Simulation summary

## In2Ti2O7 (Fd-3m)
hybrid DFT (HSE06) results
V/N: 11.1 Å^3/atom